Calculated properties

Compound  Case  Functional  Remark  Result
initially bare TiN(100), then modified (N replaced by 3 F: 2.8 per nm²)  recoil ejection of F from the surface, outermost F atom with 2 F-Ti bonds to the surface, recoil along the outward surface normal, 0.71 nm² cell, 0 K  r²SCAN  not checked against measurements  frozen-atom removal energy (to take neutral F far away with every atom frozen) 6.75 eV
amorphous In-Ga oxide (In:Ga = 3:1)  O atom (bonded to 4 In; 2.32 Å from the defect) at an O vacancy holding two H (charge 0; as two H on metals; the missing O was bonded to 3 In; nearest metals In at 1.9 Å, In at 2.1 Å, In at 2.1 Å, In at 3.7 Å and In at 3.7 Å)  HSE06 on r²SCAN geometries  such values missed their lab check; a learned potential made the glass  quadrupole coupling C_Q of ¹⁷O -2.02 MHz